- Cu$_{2}$ZnI$_{4}$ (space group #121): r2SCAN hole conductivity effective mass (directional harmonic mean) 0.699 m_e
- ErZnAsO (space group #166): PBEsol density 7.898 g/cc, average distance from each atom to its closest neighbor 2.322 Å, unit cell dimension a 3.882 Å, cell parameter along the c axis 31.27 Å, average Er-site bond length (4 nearest neighbors) 2.273 Å
- tetragonal LaVO4 (space group I41/amd): PET-OMAD-S (machine-learned potential) C$_{44}$ 20.09 GPa, largest normal-mode wavenumber at the simulation cell's Brillouin-zone center 842.2 cm^-1, Voigt-Reuss-Hill Poisson ratio ν$_{VRH}$ 0.286, speed of sound (longitudinal, polycrystalline) 4.695 km s⁻¹, polycrystalline transverse sound velocity 2.570 km s⁻¹, Debye temperature Θ$_{D}$ from the average sound velocity 342.5 K
- Na3AgAu2F6 (space group C2/m): r2SCAN ε(0) 5.7